Simulation summary

Formula  Case  Functional  new Cl–In bond length in the product [angstrom]
(01-12) InF3 surface  ligand transfer F* + SiCl2(CH3)2 → Cl* + SiFCl(CH3)2, which hands Cl to a top In atom (originally bonded to 6 F), 1.17 nm² surface cell  r2SCAN+rVV10  2.55